Computed values

| Compound | Symmetry | Functional | Remark | ω_max(Γ) [cm⁻¹] |
|---|---|---|---|---|
| SrAg2TiF8 | P2/m, no. 10 | DFT (r2SCAN) | without LO-TO splitting | 590 |